First-principles data

AlCuZr(10-10) in P-62m, hexagonal, 17.0 Å film; HSEsol (remark: doubtful: it includes the strain energy of another functional's geometry); surface energy 2.34 J/m2